Within PBE+D3, a two-dimensional crystal of rhombohedral BiSbI6 (R3, rhombohedral) (1-layer slab) is found to have an electron affinity χ of 3.90 eV. The (001) surface of rock-salt ZrN (Fm-3m) (18.2 Å film) was studied in r²SCAN+SOC, where its density of electronic states g(E) within roughly 0.2 eV on either side of the Fermi level equals 0.311 states/eV per atom. A film, in (11-20) orientation, of InBP2 (around 7 Å in thickness, indices relative to the ordered structure's axes, outermost P exchanged for Sb) was studied in r2SCAN, where its E_vac − E_VBM equals 4.81 eV. Within r²SCAN+rVV10, the (100) surface of LiFeAs (P4/nmm) (5.6 Å film) (remark: doubtful) is found to have a work function φ of 4.17 eV. Within PBE, triclinic SnGe2S4O2 (P1, triclinic) is found to have an E_f of -0.57 eV/atom. The (001) surface of monoclinic AgCuF4 (P21/c, monoclinic) (8.0 Å thin film) was studied in PBE (remark: doubtful: it includes the strain energy of another functional's geometry), where its surface energy σ equals 0.08 J/m^2. The (110) surface of Heusler MnRh2Sn (Fm-3m) (8.8 Å film) was studied in LDA, where its magnetic moment equals 1.08 Bohr magnetons per atom. rhombohedral NiO8ICl (R3, rhombohedral) was studied in rVV10, where its magnetic moment equals 0.18 Bohr magnetons per atom.